Within PET-MAD-S 1.6 (machine-learned potential), BaAg₂TiSe₄ (space group I222) ((001) biaxial strain, ε = +2%) is found to have an atomic volume of 27.8 Å³/atom.
Within SevenNet-l3i5 (machine-learned potential), TiMoN₂ (space group P4/mmm) is found to have an atomic volume of 9.9 Å³/atom.
Within LDA (VWN), Cd3Ga5 (space group Pmm2) is found to have an average DOS within approximately ±0.2 eV of the Fermi level of 0.361 states/eV per atom.
MgZn₂O₃ (space group Cm) (+2% uniaxial deformation along [010]) was studied in revPBE (remark: doubtful: it includes the strain energy of another functional's geometry), where its energy difference ΔE with respect to the unstrained lattice equals 0.734 meV atom⁻¹.
cadmium metastannate (space group R32) ((0001) biaxial strain, ε = +1.5%) was studied in DFT-PBEsol, where its ε_zz (z normal to the (0001) plane) equals -1.436 %.
Within DFT-HSE06, BAl₂N₃ (space group Immm) is found to have a calculated band gap of 3.60 eV.
SnSiO₄ (space group I4₁/a) was studied in optB88-vdW, where its electron band mass equals 0.27 m_e.
Hg₂STe (space group P3m1) was studied in DFT (LDA), where its minimum optical phonon frequency ω_min at the Γ point (imaginary modes negative) equals 14.44 cm^-1.
Within DFT-r2SCAN, Ge8S3Se2Te3 (space group C2/m) (remark: doubtful: the gap is so narrow that the bands may be inverted) is found to have a hole effective mass (harmonic mean over directions) of 0.037 m_e.
Within DFT-PBEsol, molybdenum monophosphide (space group P-6m2) is found to have an average DOS within approximately ±0.2 eV of the Fermi level of 0.383 states/eV per atom and a Fermi velocity averaged over the Fermi surface of 6.330 10⁵ m/s.
Within DFT-PBE, Ag₅CuSn₂ (space group Pm) (+3% uniaxial deformation along [100]) is found to have an atomic volume of 18.8 Å³/atom.
Within DFT-r2SCAN, rutile niobium(IV) oxide (space group P4₂/mnm) is found to have an average DOS within approximately ±0.2 eV of the Fermi level of 0.454 states/eV per atom.